First-principles data

BaSr₃H₆N₂Se₁₂ [P6̄] | PET-MAD-S 1.6+D3(BJ) (machine-learned potential) (remark: doubtful: the cell and its end members may not have kept one structure) | mixing enthalpy with respect to P6̄2m Ba₂H₃NSe₆ and P6̄2m Sr₂H₃NSe₆: 2.033 meV per atom
BaSrH₃NSe₆ [P6̄2c] | LAK (remark: doubtful: it includes the strain energy of another functional's geometry) | mixing enthalpy with respect to P6̄2m Ba₂H₃NSe₆ and P6̄2m Sr₂H₃NSe₆: 6.251 meV per atom